DFT-PBEsol gives KCuCrN2 (P-4m2) a crystal density of 4.083 g/cm^3, an average nearest-neighbor distance ⟨d$_{NN}$⟩ of 2.126 Å, a cell length a of 3.494 Å, a unit-cell parameter c of 6.085 Å and an average nearest-neighbor distance at the 4-coordinate Cr site of 1.966 Å. DFT-PBE predicts that ordered Mg$_{0.5}$Zn$_{0.5}$S (R$\bar{3}$m, #166) has a crystal density of 3.702 g/cm^3, an average nearest-neighbor distance ⟨d$_{NN}$⟩ of 2.573 Å, a cell length a of 3.658 Å, a unit-cell parameter c of 17.86 Å and an average nearest-neighbor distance at the 6-coordinate S site of 2.584 Å. DFT-PBE gives Zn$_3$GeSSe$_2$Te (Pm, #6) a crystal density of 4.997 g/cm^3, an average nearest-neighbor distance ⟨d$_{NN}$⟩ of 2.483 Å, a cell length a of 6.947 Å, a unit-cell edge length b of 4.024 Å, a unit-cell parameter c of 7.041 Å and a lattice angle β of the conventional cell of 98.14 °. DFT-PBEsol predicts that InAlGe (P6$_3$/mmc, #194) (at 8 GPa) has a crystal density of 6.483 g/cm^3, an average nearest-neighbor distance ⟨d$_{NN}$⟩ of 2.767 Å, a min. Ge–1NN distance of 2.700 Å, a longest Ge–X distance (X = first-shell neighbor) of 2.700 Å and a relative volume variation of -16.95 %. DFT-PBEsol predicts that CrP (Fm$\bar{3}$m, #225) has a crystal density of 4.959 g/cm^3, an average nearest-neighbor distance ⟨d$_{NN}$⟩ of 2.404 Å, a cell length a of 4.808 Å and a closest interatomic contact involving chromium of 2.404 Å. Experiment gives CrP (Pnma) a density of 5.5 g/cm³ (single crystal, 300 K, electrolytic crystals, specific gravity). DFT-PBE gives L12 Pd$_3$Fe a crystal density of 10.58 g/cm^3, an average nearest-neighbor distance ⟨d$_{NN}$⟩ of 2.751 Å, a cell length a of 3.890 Å and an average nearest-neighbor distance at the 12-coordinate Pd site of 2.751 Å. When Pd3Fe (Pm-3m) is measured, a = 3.848 Å (L1_2). DFT-PBEsol gives ordered Nb$_{1.5}$Ta$_{1.5}$Al (R32, #155) a crystal density of 10.66 g/cm^3, an average nearest-neighbor distance ⟨d$_{NN}$⟩ of 2.647 Å and an average nearest-neighbor distance at the 14-coordinate Ta site of 2.989 Å. DFT-PBEsol predicts that ordered Zn$_{0.25}$Cd$_{0.75}$S$_{0.75}$Se$_{0.25}$ (P1, #1) (P1 order with 46% unlike pairs) has a crystal density of 4.978 g/cm^3, an average nearest-neighbor distance ⟨d$_{NN}$⟩ of 2.437 Å, a cell length a of 7.816 Å, a unit-cell edge length b of 7.837 Å and a unit-cell parameter c of 8.159 Å. DFT-PBEsol predicts that zinc-blende ZnSe (F-43m) has a crystal density of 5.356 g/cm^3, an average nearest-neighbor distance ⟨d$_{NN}$⟩ of 2.440 Å, a cell length a of 5.636 Å and an average nearest-neighbor distance at the 4-coordinate Se site of 2.440 Å. Experiment gives it a density of 5.27 g/cm³ (Irtran 4) and a = 5.67 Å (298 K). DFT-PBEsol predicts that Hf$_2$ZrNbSe$_8$ (P$\bar{4}$m2, #115) has a crystal density of 7.231 g/cm^3, an average nearest-neighbor distance ⟨d$_{NN}$⟩ of 2.642 Å, a cell length a of 4.534 Å and a unit-cell parameter c of 13.10 Å. DFT-PBE gives TiCo$_2$Hg (Fm$\bar{3}$m, #225) a crystal density of 10.89 g/cm^3, an average nearest-neighbor distance ⟨d$_{NN}$⟩ of 2.627 Å, a cell length a of 6.067 Å and an average nearest-neighbor distance at the 8-coordinate Hg site of 2.627 Å. DFT-r2SCAN gives BaWO4 (I41/amd) a crystal density of 5.514 g/cm^3, an average nearest-neighbor distance ⟨d$_{NN}$⟩ of 1.941 Å, a cell length a of 8.032 Å, a unit-cell parameter c of 7.192 Å and a closest interatomic contact involving tungsten of 1.790 Å. In experiments on BaWO4 (tetragonal, I41/a), the density is 6.4 g/cm³. DFT-PBEsol predicts that Fe$_3$Se$_4$ (C2/m, #12) (spins alternating (010) planes) has a crystal density of 7.664 g/cm^3 and an average nearest-neighbor distance ⟨d$_{NN}$⟩ of 2.346 Å. Experiment gives Fe3Se4 (monoclinic, pseudo NiAs type, C2/m) a density of 6.52 g/cm³ (powder, 293 K, X-ray density from cell, neutron diffraction). DFT-PBEsol gives Ni$_4$SiTi$_3$ (Pm, #6) a crystal density of 6.722 g/cm^3, an average nearest-neighbor distance ⟨d$_{NN}$⟩ of 2.405 Å, a cell length a of 4.962 Å, a unit-cell edge length b of 4.041 Å, a unit-cell parameter c of 5.008 Å and a lattice angle β of the conventional cell of 91.25 °. DFT-PBEsol predicts that rock-salt CsF (Fm-3m) has a crystal density of 4.772 g/cm^3, an average nearest-neighbor distance ⟨d$_{NN}$⟩ of 2.979 Å, a cell length a of 5.957 Å and an average nearest-neighbor distance at the 6-coordinate F site of 2.979 Å. Experimentally, it has a density of 4.64 g/cm³ (single crystal) and a = 6.02 Å (NaCl structure, 293 K). DFT-PBE predicts that NbVW$_2$ (C2/m, #12) has a crystal density of 13.36 g/cm^3, an average nearest-neighbor distance ⟨d$_{NN}$⟩ of 2.701 Å, a cell length a of 10.50 Å, a unit-cell edge length b of 8.957 Å, a unit-cell parameter c of 6.923 Å and a lattice angle β of the conventional cell of 128.6 °. DFT-PBEsol gives Y2ScAlO6 (P4/mmm) a crystal density of 5.090 g/cm^3, an average nearest-neighbor distance ⟨d$_{NN}$⟩ of 2.028 Å, a cell length a of 3.856 Å, a unit-cell parameter c of 7.587 Å and an average nearest-neighbor distance at the 12-coordinate Y site of 2.712 Å. DFT-PBEsol gives rutile-type WO$_2$ a crystal density of 10.92 g/cm^3, an average nearest-neighbor distance ⟨d$_{NN}$⟩ of 1.966 Å, a cell length a of 4.954 Å, a unit-cell parameter c of 2.675 Å and an average nearest-neighbor distance at the 6-coordinate W site of 2.013 Å. In experiments on WO2 (MoO2 type, monoclinic, P21/c), the density is 10.82 g/cm³ (X-ray). DFT-PBEsol gives CdNi$_2$O$_4$ (I4$_1$/amd, #141) a crystal density of 6.470 g/cm^3, an average nearest-neighbor distance ⟨d$_{NN}$⟩ of 1.966 Å, a cell length a of 5.910 Å, a unit-cell parameter c of 8.635 Å and a closest interatomic contact involving nickel of 1.937 Å. rev-vdW-DF2 gives Al$_3$B$_5$P$_8$ (Pmm2, #25) a crystal density of 2.152 g/cm^3, an average nearest-neighbor distance ⟨d$_{NN}$⟩ of 1.944 Å, a cell length a of 6.895 Å, a unit-cell edge length b of 6.975 Å, a unit-cell parameter c of 6.141 Å and an average distance from the P site to its first coordination shell of 1.917 Å. r²SCAN+rVV10 predicts that WReSTe$_3$ (P3m1, #156) has a crystal density of 9.094 g/cm^3, an average nearest-neighbor distance ⟨d$_{NN}$⟩ of 2.612 Å, a cell length a of 3.504 Å, a unit-cell parameter c of 13.48 Å and an average nearest-neighbor distance at the 6-coordinate W site of 2.720 Å. DFT-PBE gives zinc-blende AlP (F-43m) (-1% biaxial strain in the (110) plane) a crystal density of 2.339 g/cm^3, an average nearest-neighbor distance ⟨d$_{NN}$⟩ of 2.368 Å, a min. Al–1NN distance of 2.368 Å, a longest Al–X distance (X = first-shell neighbor) of 2.378 Å and a strain perpendicular to the (110) plane of 0.635 %. In the lab, unstrained AlP (sphalerite, F-43m) shows a density of 2.36 g/cm³ (X-ray density). DFT-PBEsol gives MoRu (P4/mmm) (remark: doubtful) a crystal density of 11.40 g/cm^3. DFT-PBEsol gives Fe$_6$PtAg (P4/mmm, #123) a crystal density of 10.55 g/cm^3, an average nearest-neighbor distance ⟨d$_{NN}$⟩ of 2.597 Å, a cell length a of 3.702 Å, a unit-cell parameter c of 7.331 Å and an average nearest-neighbor distance at the 12-coordinate Ag site of 2.619 Å.